Computed values

| Formula | Symmetry | Theory | Result |
|---|---|---|---|
| Cd4 Mg2 Se1 Te5 | Cm | PBEsol | average distance from Cd to its 4 nearest neighbors 2.785 Å; average distance from Mg to its 4 nearest neighbors 2.754 Å |
| Cd2 Hg3 Mg1 S6 | Cm | r2SCAN | average distance from Cd to its 4 nearest neighbors 2.551 Å; average distance from Mg to its 4 nearest neighbors 2.460 Å |
| ZnCd7S2Se2Te4 | Pm | PBEsol | average distance from Cd to its 4 nearest neighbors 2.691 Å; average distance from Zn to its 4 nearest neighbors 2.581 Å |
| Cd1 In2 Mg2 O8 Si1 | Cm | PBE | average distance from Cd to its 4 nearest neighbors 2.191 Å; average distance from Mg to its 4 nearest neighbors 1.994 Å |
| Cd1 Mg1 O6 Sn2 | Cm | PBE | average distance from Cd to its 4 nearest neighbors 2.257 Å; average distance from Mg to its 4 nearest neighbors 2.014 Å |